First-principles data

According to r2SCAN meta-GGA, As on O's site in monoclinic HfO2 (P21/c) (on the 4e site with 3 Hf + 1 O neighbours at a mean 2.19 Å) has a Bader charge of the As atom (defect charge -3) of -1.49 e.